Calculated properties

Si-C bond-breaking step in wet etching of low-k SiCOH (modeled by the Si(CH3)(OH)2-CH3 cluster) by HF in water, dissociative reaction path, 1 M etchant, 3 added explicit waters / ωB97M-V/SMD//B3LYP-D4 (remark: this method missed its lab check; the change with temperature is unreliable) / Gibbs free energy of activation ΔG‡ at 80 °C for the greatest climb from the reactants or any previously reached minimum 176.4 kJ/mol / log10 of the reaction rate per bond in 1/s from the Eyring equation at 80 °C with 1 M etchant -13.2
amorphous oxide with a metal composition of In:Ga:Zn = 3:2:1, Zn atom (with a share of the trapped electrons; neighbours O at 1.94, 2.00 and 2.19 Å; nearest metal Ga at 2.53 Å; 1.48 Å from the defect) at an O vacancy (charge 0; the missing O was bonded to 1 In, 1 Ga and 1 Zn; nearest metals Zn at 1.5 Å, Ga at 1.7 Å, In at 2.5 Å, In at 3.1 Å and Ga at 3.4 Å) / HSE06 ΔSCF on r2SCAN geometries (remark: not checked against measurements; a learned potential made the glass) / Zn 2p chemical shift in binding energy, referenced to the average of all Zn sites in the defect-free film 0.25 eV
bare monoclinic ZrO2(001), ordered monolayer of the phosphonic acid C10H6F17O3P (R-PO(OH)2 → RPO3H* + H*, R = 1H,1H,2H,2H-perfluorodecyl, H* on a surface anion) / r2SCAN+rVV10 on rev-vdW-DF2 geometries (remark: not checked against measurements; the surface may rebuild to a lower form; a small difference, which magnifies errors; at one density or more, protons moved, so the layer isn't quite the equation's product; at one density or more, includes a rearrangement of the surface) / reaction energy ΔE_r per molecule inserted into the monolayer (from 2.48 to 3.73 molecules/nm², negative if downhill) -3.6 eV
Al(111) with no preadsorbed species, band of the Al-C stretch of CH3 bonded to Al (one mode per cell) at the reacting site after the step SiMe3* → SiMe2* + Me* (earlier: SiMe3(NMe2) dissociates at its bond to NMe2), lateral cell size 1.1 nm² / rev-vdW-DF2 (remark: such values missed their lab check in r2SCAN+rVV10; the product may have lower forms) / harmonic normal-mode frequency 581 cm^-1
displacement of 3 H2O from aqueous [Cd(C3H2O4)(H2O)6] by C3H2O4²⁻ to form [Cd(C3H2O4)2(H2O)3]²⁻, ligand, in any protonation state: malonate / ωB97M-V/SMD//B3LYP-D4 with no outer waters (remark: this method missed its lab check; the method's mean absolute error on like measurements is 9.3 log units) / base-10 logarithm of the binding constant K at 25 °C 9.9 / Δ_rG⦵(25 °C) -56.7 kJ/mol
3C-SiC (F-43m) with Se on 1.56% of the C sites (7.6×10²⁰ cm⁻³), periodic array of neutral dopants, at the undoped r2SCAN lattice, no spin-orbit coupling / HSE06 on r2SCAN geometries (remark: this method missed its lab check) / optical effective mass of the undoped host in the rigid-band approximation at the same electron concentration 0.362 m_e / unscreened plasma energy E_p for an equal density of conduction electrons in the frozen band structure of the undoped crystal 2.40 eV
cubic ZrN [Fm-3m, #225], freestanding 1.07-nm-diameter nanowire oriented along the [110] direction, wire stoichiometry Zr12N12, 24 atoms in the 1D unit cell / PBEsol on rescaled r2SCAN geometries (remark: another spin state competes) / maximum magnetic moment per atomic site 0.30 μ_B / minimum local magnetic moment (negative if antiparallel to the largest) -0.29 μ_B / signed sum of atomic magnetic moments in the 24-atom cell 0.02 μ_B
Cr(CO)6 adsorbate on a bare m-HfO2(-111) slab, molecularly adsorbed at 0.76 per nm² / rev-vdW-DF2//r2SCAN+rVV10 (remark: not checked against measurements) / adsorption energy, negative when adsorption is favourable -1.08 eV
wurtzite AlN [P63mc], Fe on Al's site, charge -1, spin 2, about Cs symmetry, nucleus: Fe with 4 N at 2.02 to 2.08 Å, part of the defect and with the most spin / r2SCAN on HSE06 geometries / spin density integrated over the atom's Voronoi cell 3.521 electrons
intermediate of the gas-phase reaction Ru(C2H5)Cp(CO)2 + Si(OH)(OSiH3)3 → Ru(C2H5)(OH)(CO)2 + Si(OSiH3)3(cyclo[CHCHCHCHCH]), singlet, with both the old and the new bonds; second reactant: a molecular model of a lone silanol; surface modeled: silica / ωB97X-D3(BJ) / Si-C internuclear distance for the bond formed in going from reactants to products 1.92 Å / Mayer bond order of the Si–C bond formed in the reaction 0.91
bare (0001)-oriented cobalt surface, C atom (in C5H5Co; bonded to H, 2 C and Co; one of 5 alike) of the adsorbed product of the step Co(C5H5)(CO)* → Co(C5H5)* + CO* (earlier: CoCp(CO)2 dissociates at its bond to CO), areal coverage of 1.19 per square nanometer / r2SCAN ΔSCF on r2SCAN+rVV10 geometries (remark: not checked against measurements; the product may have lower forms) / core-level C 1s binding-energy shift (relative to C bonded to H, 2 C and Co in gaseous CoCp(CO)2, after adding the adsorbate-free surface's work function) -2.01 eV / initial-state part of the C 1s shift (relative to C bonded to H, 2 C and Co in gaseous CoCp(CO)2, after adding the adsorbate-free surface's work function) 0.17 eV / final-state (screening) part of the C 1s shift (relative to C bonded to H, 2 C and Co in gaseous CoCp(CO)2, after adding the adsorbate-free surface's work function) -2.18 eV
the aqueous oxidation of the Si-Ge bond of SiF3-Ge(SiH3)3 (a cluster model of SiGe) by HO2⁻, 3 further explicit waters, etchant at 1 mol/L, multistep oxidation / ωB97M-V/SMD//B3LYP-D4 (remark: this method missed its lab check; no saddle was found, so a constrained structure stands in for it) / G_rel of the 1st TS (forming Si–O bond, 25 °C, zero at separated reactants) 18.1 kJ/mol
a 6-atom Rh cluster on bare hexagonal La2O3(0001), lowest flat-lying form / r2SCAN+rVV10 / shortest Rh-Rh distance in the cluster 2.49 Å / nearest-neighbour distance to surface O 2.05 Å / q_B(cluster) -0.04 e / cluster-projected net spin moment, Hirshfeld scheme 7.5 μ_B / energy to detach the cluster from the support with its shape held frozen (positive if bound) 7.98 eV
amorphous oxide with a metal composition of In:Ga:Zn = 1:1:4, Zn atom (bonded to 5 O; 3.44 Å from the defect) at an O vacancy with one H 3.8 Å away (charge -1; as H on metal; the missing O was bonded to 1 In, 1 Ga and 2 Zn; the metals nearest to the vacant site are Zn at 1.6 Å, In at 1.6 Å, Zn at 2.1 Å, Zn at 2.4 Å and Ga at 2.9 Å) / r²SCAN (remark: such values missed their lab check; a learned potential made the glass; it may ionize in a larger cell; metals trap two of the electrons, and in HSE06 such forms are almost never as stable as charge +1; the sign means little, as η is near 1) / ⁶⁷Zn C_Q 22.3 MHz / EFG asymmetry parameter η 0.92
lateral B diffusion within the coincidence-lattice interface of Cu(111) on Ti-terminated TiN(111), 4:3 lattice match, 30° rotation, strains of -2.4% and -2.4% in TiN / GGA-PBEsol (remark: the same calculation in r2SCAN missed its lab check; an idealized interface) / activation energy for diffusion along [-101] (including any defect formation energy) 0.75 eV / activation energy for diffusion along [1-21] (including any defect formation energy) 0.75 eV / change in diffusion activation energy from bulk to boundary (direction of lowest activation energy) -0.23 eV / Q_gb,min − Q_bulk + E_seg -1.52 eV
3-atom Zn cluster on CH3-terminated Si(111), with one CH3 per top-layer Si atom, lowest-energy geometry found, no chemical reaction with the support / rev-vdW-DF2 (remark: the same calculation in r2SCAN+rVV10 missed its lab check; may include a change of the surface itself) / energy per atom to break the cluster up completely into isolated adatoms on the surface 0.07 eV / adatom detachment energy (one atom, final state an isolated adatom) 0.17 eV / ΔE per atom relative to bulk metal 0.94 eV / per-atom atomization energy of the supported cluster, to free atoms and the bare surface 0.16 eV
C segregated to the Σ3(110) twist grain boundary of bcc W, solute concentration at the boundary of 1 atom/0.85 nm² / GGA-PBEsol (remark: the same calculation in r2SCAN missed its lab check) / segregation energy from interstitial solution in bulk tungsten to the energetically most favourable site (negative if bound) -1.57 eV
a single Pd adatom on Ge(100)-(2×1), with one H on each dimer atom / r2SCAN+rVV10 (remark: this method missed its lab check on metal adatoms; the adatom is metastable, as it's lower once it enters or rearranges the surface) / adatom adsorption energy E_ads (gas-phase atom as zero, negative if bound) -3.392 eV
hydrogen interstitial near the interface between orthorhombic HfO2(100) and amorphous SiO2, 4.0 Å into the orthorhombic HfO2 from interface 2, bonded to 1 O at charge +1, bonded to 3 Hf at charge -2, Fermi level at the VBM of orthorhombic HfO2, against H2 molecules / r²SCAN (remark: one site in one model; its depth differs with its charge; not checked against measurements) / defect formation energy E_f for q = -2 9.36 eV
reaction Hf(CH3O)(MeCp)2(CH3)* → Hf(CH3O)(MeCp)(CH3)* + (MeCp)* on Hf/N-terminated HfN(100) / rev-vdW-DF2 (remark: this method puts whole depositions too far uphill) / reaction energy E_rxn, non-interacting separate adsorbates -0.88 eV
gaseous Cu(NH2)(acac), name: (acetylacetonato)(amido)copper / binary-encounter-Bethe (BEB) theory on G0W0 levels//ωB97X-D3(BJ) (remark: not checked against measurements) / Maxwellian electron-impact ionization rate coefficient at T_e = 2 eV 5.8e-16 m³/s / Maxwellian electron-impact ionization rate coefficient at T_e = 3 eV 4.2e-15 m³/s / Maxwellian electron-impact ionization rate coefficient at T_e = 5 eV 2.6e-14 m³/s / Maxwellian electron-impact ionization rate coefficient at T_e = 10 eV 1.4e-13 m³/s
interstitial O in the subsurface of Al/Ru-terminated RuAl(110), 1.3 × 10¹⁴ O atoms/cm², most stable position in the 2.15–4.3 Å depth range / rev-vdW-DF2 / max. host atom displacement 0.32 Å / elastic energy of the host crystal 1.11 eV
cubic VC [Fm-3m, #225], under uniaxial tension along [111], all other stress components relaxed / r²SCAN (remark: run without spin, though a magnetic state lies lower at the highest stress) / transverse strain ε_[1-10] under an applied tensile strain of 1% -0.2 % / transverse strain ε_[1-10] under an applied tensile strain of 2.5% -0.6 % / transverse strain ε_[1-10] under an applied tensile strain of 5% -1.0 % / transverse strain ε_[1-10] under an applied tensile strain of 7.5% -1.5 %
quartz-type GeO2, Ge-site P (P_Ge), charge +1, C2 symmetry, atom: the defect's P, with 4 O as neighbours / r²SCAN / Einstein wavenumber ν̃_E in the stiffest direction with the remaining atoms held fixed 757 cm^-1 / middle principal Einstein frequency of the atom with the rest of the lattice held fixed 731 cm^-1 / ν̃_E (softest axis, all other atoms fixed) 716 cm^-1